Compound & Space group & System & Functional & Remark & Result & experiment \\
\hline
NbWRuC & P-6m2 & - & DFT-HSE06 & - & volume 13 Å3/atom & - \\
As$_2$B$_3$N & P3m1 & - & PET-OMat-S (machine-learned potential) & - & E$_f$ 0.2 eV per atom & - \\
BiSb$_3$Se$_6$ & Pm & - & rVV10 & - & lowest ω$_{opt}$(Γ) (< 0 if imaginary) 41.17 1/cm & - \\
chalcopyrite GeN$_2$Zn & - & - & DFT-PBEsol & - & K$_0$ 183 GPa & - \\
Hf$_3$N$_3$Zr & R3m & - & SevenNet-0 (machine-learned potential) & - & volume 13 Å3/atom & - \\
HfMo$_2$Ru$_4$Si$_5$ & I4/mmm & - & r2SCAN+SOC & - & computed band gap E$_g$ 0.0 eV & - \\
Pd$_2$W & Immm & +3% biaxial strain in the (001) plane & optB88-vdW & without LO-TO splitting & highest phonon wavenumber at q = 0 (without LO–TO splitting) 219 1/cm & - \\
Nb4B2SnS & P-6m2 & - & PET-OMat-S (machine-learned potential) & - & isotropic shear modulus μ (Hill approximation) 99.57 GPa; E$_{VRH}$ 246.6 GPa; elastic modulus C$_{11}$ 270.7 GPa; elastic modulus C$_{12}$ 87.72 GPa; elastic modulus C$_{13}$ 112.6 GPa; elastic modulus C$_{33}$ 247.0 GPa & - \\
IrW & Cmmm & on the lattice of VIr & DFT-r2SCAN & - & average distance from each atom to its closest neighbor 2.500 angstrom; average of the 11 shortest interatomic distances from the W site 2.652 angstrom & - \\
PbTe & P63/mmc & -1.2% biaxial strain in the (11-20) plane & DFT-HSE06 & - & computed band gap E$_g$ 0.3 eV & unstrained PbTe (Fm-3m): band gap = 0.3 eV (298 K) \\
Si3Sb4 & Fd-3m & - & PBEsol+D3(BJ) & - & E$_f$ 0.4 eV per atom & - \\
Rb2ScInBr6 & R-3 & - & DFT (LDA) & doubtful: it includes the strain energy of another functional's geometry & E$_f$ -1.8 eV per atom & - \\